hybrid DFT (HSE06) gives LaMg3Bi3 (P63/m) a calculated Eg of 0.8 eV. hybrid DFT (HSE06) gives SrAgSb (P63/mmc) a calculated Eg of 0.4 eV. DFT (r2SCAN) gives BaF7NaZr (No. 62) a calculated Eg of 7.0 eV. hybrid DFT (HSE06) gives LaBePuN3 (P-1) a calculated Eg of 1.3 eV. DFT (r2SCAN) predicts that GeMg2Rh4Sn (No. 123) has a calculated Eg of 0.0 eV. hybrid DFT (HSE06) gives C15H10BrNO2 (No. 9) a calculated Eg of 3.8 eV. hybrid DFT (HSE06) predicts that Hf2O (No. 58) has a calculated Eg of 0.0 eV. hybrid DFT (HSE06) gives C9H13ClN2O6 (P21) a calculated Eg of 3.7 eV. DFT (r2SCAN) predicts that Ru4Sc3Si (No. 123) has a calculated Eg of 0.0 eV. DFT (r2SCAN) gives Cl2EuH2Sr (No. 99) a calculated Eg of 0.8 eV. hybrid DFT (HSE06) gives AuKSe3Th (No. 63) a calculated Eg of 2.4 eV. hybrid DFT (HSE06) gives Bi2Ca3 (No. 167) a calculated Eg of 1.2 eV. hybrid DFT (HSE06) gives CdCs2K2Sb2 (No. 166) a calculated Eg of 1.3 eV. DFT (r2SCAN) gives CaAu2Al (R-3m) a calculated Eg of 0.0 eV. hybrid DFT (HSE06) gives AlLi5O8Si2 (No. 5) a calculated Eg of 6.6 eV. hybrid DFT (HSE06) predicts that Bi4CaMg5 (No. 164) has a calculated Eg of 0.5 eV. hybrid DFT (HSE06) predicts that S3Sb2 (No. 2) has a calculated Eg of 2.4 eV. Experiment gives S3Sb2 (stibnite, Pnma) a band gap of 1.72 eV. hybrid DFT (HSE06) predicts that Cl4CsK2Li (No. 63) has a calculated Eg of 6.5 eV. hybrid DFT (HSE06) predicts that RbCr3S5 (C2/m) has a calculated Eg of 2.1 eV. DFT (r2SCAN) predicts that AuC2SY4 (No. 187) has a calculated Eg of 0.0 eV. hybrid DFT (HSE06) predicts that BrCdLiS (No. 156) has a calculated Eg of 3.0 eV. r2SCAN+rVV10 gives C10H15NO (No. 4) a calculated Eg of 4.8 eV. hybrid DFT (HSE06) predicts that Sm3InS6 (Pnnm) (remark: 4f levels left out) has a calculated Eg of 1.8 eV. hybrid DFT (HSE06) predicts that Cs2O12P4Sr (No. 82) has a calculated Eg of 7.5 eV.